DFT results

PBE0-D3(BJ) gives the gas-phase reaction Zr(NHEt)(NMe2)3 → Zr(NH2)(NMe2)3 + C2H4 (remark: not checked against measurements) a reaction enthalpy ΔHr at T = 298 K of 82.0 kJ/mol and a molar reaction entropy Δ_rS_m at 298 K and 1 bar of 169 J/(mol K).